Simulation summary

According to HSEsol, Cd₈Si₉Sb₁₅ [No. 5] (treated as non-magnetic) has a formation energy per atom of 0.1 eV atom⁻¹.
At the DFT (r2SCAN) level, Sr₈V₆O₁₉ [No. 38] shows a formation energy per atom of -3.0 eV atom⁻¹.
According to DFT (r2SCAN), Sr3Er2O5Br2 [I4/mmm] has a formation energy per atom of -3.2 eV atom⁻¹.
At the r²SCAN+rVV10 level, NaIn [Fd-3m] shows a formation energy per atom of -0.2 eV atom⁻¹.
At the r²SCANh level, SrMg40Zn7N32 [Imm2] shows a formation energy per atom of -0.7 eV atom⁻¹.
At the DFT (r2SCAN) level, HfNiIr₂ [No. 123] shows a formation energy per atom of -0.7 eV atom⁻¹.
According to DFT (r2SCAN), Zr₃PtC [No. 62] has a formation energy per atom of -0.9 eV atom⁻¹.
At the DFT (r2SCAN) level, Sr₃₂HfV₇N₃₂ [No. 1] shows a formation energy per atom of -1.1 eV atom⁻¹.